With r2SCAN+D3(BJ), we obtain for Al4B2N2As3P [#1] (10 GPa) a calculated smallest direct gap of 0.348 eV.

With MACE-MPA-0 (machine-learned potential), we obtain for RhNb8 [#139] a lowest optical phonon at the zone centre (negative if imaginary) of 100.7 cm⁻¹.

With rVV10, we obtain for C6H8Ga2O4 [P-1] (remark: without LO-TO splitting) a top optical phonon of 3337 cm-1.

With PBEsol, we obtain for CuLa3 [#44] an energy of formation of -0.02 eV/atom.

With HSE06+D3, we obtain for C5H4As2O3Se2 [#2] (2 GPa) (remark: doubtful) a hole mass (harmonic mean over directions) of 1.799 m_e.

Calculations on PbGeSO6 [#149] with PBEsol yield a calculated smallest direct gap of 3.187 eV.

With HSE12s, we obtain for monoclinic cobalt monogermanide a density of states within about 0.2 eV of the Fermi level of 0.292 states/eV per atom.

Calculations on Y4Ce4Ba [#139] with r²SCAN yield a bulk modulus of 30 GPa.